{"compound": "W", "space_group": "Im-3m", "system": "ordered alloy with V on 1 of 16 W sites, neutral W15V cell of symmetry Pm-3m, in tension along [100], other stresses relaxed", "method": "GGA-PBEsol", "remark": "not checked against measurements; earlier instabilities weren't tested", "tensile σ_ideal (first true-stress peak) [GPa]": 30.4, "engineering strain at the peak of the tensile stress–strain curve [%]": 15}
{"compound": "substitutional Ta at the Σ5(310)[001] symmetric tilt grain boundary in fcc Cu", "system": "one Ta atom per 0.20 nm² of GB area, tension normal to the GB at 0 K, lateral lattice parameters fixed, 40-site bicrystal, minimum width 3.6 Å, GB spacing 12 Å", "method": "RPBE", "remark": "not checked against measurements; usually a few % past an instability", "theoretical strength σ_th (maximum normal stress in tension) [GPa]": 16.9}
{"compound": "elemental ruthenium", "space_group": "#194", "system": "ordered alloy with nickel at a site fraction x = 1/16 on the ruthenium sublattice, P-6m2 Ru₁₅Ni cell, zero net charge, [0001] tensile loading, transverse and shear stresses relaxed", "method": "RPBE", "remark": "not checked against measurements; earlier instabilities weren't tested; the pure host has one before its peak", "tensile σ_ideal (first true-stress peak) [GPa]": 33.0, "engineering strain at the peak of the tensile stress–strain curve [%]": 11.2, "change in ideal tensile strength relative to the pure host [%]": -17.1}